Formula & Functional & Remark & Result \\
\hline
Pnma Ca2Ge(100) on R-3m Ba3V2O8(0001) & r²SCAN+rVV10 & - & work of separation W_sep 0.98 J/m2; shortest interatomic distance across the interface 2.27 Å; interfacial dipole energy 1.88 eV \\
AlAs(110)/SiSe2(010) junction & r²SCAN+rVV10 & - & work of separation W_sep 0.15 J/m2; shortest interatomic distance across the interface 3.53 Å; interfacial dipole energy 0.14 eV \\
ErAs(100)/SrPd5(10-10) junction & r²SCAN+rVV10 & - & work of separation W_sep 2.24 J/m2; shortest interatomic distance across the interface 2.37 Å; ΔΦ (ErAs relative to SrPd5) -1.27 eV \\
Ag(110)/CaPtO3(110) junction & r²SCAN+rVV10 & this method failed a lab check: work of separation & work of separation W_sep 2.01 J/m2 \\
Cu3TaSe4(110)/CdZnTe2(100) [zincblende (110)] junction & r²SCAN+rVV10 & - & work of separation W_sep 0.52 J/m2; shortest interatomic distance across the interface 2.47 Å; interfacial dipole energy 0.73 eV \\
AlAs(100)/LaYO3(100) junction & r²SCAN+rVV10 & - & work of separation W_sep 1.49 J/m2; shortest interatomic distance across the interface 1.76 Å; interfacial dipole energy 2.36 eV \\
Ti3Se4(10-10)/CuAu3(110) junction & r²SCAN+rVV10 & - & work of separation W_sep 1.62 J/m2; shortest interatomic distance across the interface 2.57 Å; ΔΦ (Ti3Se4 relative to CuAu3) -1.44 eV \\
Ag2ZnSnS4(001)/AgTcO4(001) junction & r²SCAN+rVV10 & - & work of separation W_sep 0.52 J/m2; shortest interatomic distance across the interface 2.39 Å; interfacial dipole energy -0.78 eV \\
Fm-3m Ir(100) on P63mc ZnO(11-20) & r²SCAN+rVV10 & this method failed a lab check: work of separation & work of separation W_sep 2.12 J/m2 \\
interface between AgMg(110) and Co2Si-structured Ni2Si(100) & r²SCAN+rVV10 & - & work of separation W_sep 2.50 J/m2; W_adh (upper limit 2 × metal surface energy) 2.18 J/m2; equilibrium contact angle 0 °; interlayer distance at the interface 1.77 Å \\
Cu2SnS3(010)/As2Te3(001) junction & r²SCAN+rVV10 & - & work of separation W_sep 0.40 J/m2; shortest interatomic distance across the interface 2.50 Å; interfacial dipole energy 0.29 eV \\
Fm-3m TiN(100) on Cmcm InBr(010) & r²SCAN+rVV10 & this method failed a lab check: work of separation & work of separation W_sep 0.50 J/m2 \\
Ba2Nb5O9(001)/InSe(0001) [P-6m2] junction & r²SCAN+rVV10 & this method failed a lab check: work of separation & work of separation W_sep 0.82 J/m2 \\
interface between Tl(0001) and rhombohedral trifluoride-structured AlF3(11−20) & r²SCAN+rVV10 & this method failed a lab check: a work of adhesion's change between two substrates & work of separation W_sep 0.21 J/m2; W_adh (upper limit 2 × metal surface energy) 0.21 J/m2; equilibrium contact angle 123 ° \\
Cs2Se3(010)/Pb2OClF(010) junction & r²SCAN+rVV10 & - & work of separation W_sep 0.25 J/m2; shortest interatomic distance across the interface 3.55 Å; interfacial dipole energy -1.29 eV \\
tetragonal PbTiO3(100)/YI3(0001) junction & r²SCAN+rVV10 & - & work of separation W_sep 0.30 J/m2; shortest interatomic distance across the interface 3.30 Å; interfacial dipole energy 0.53 eV \\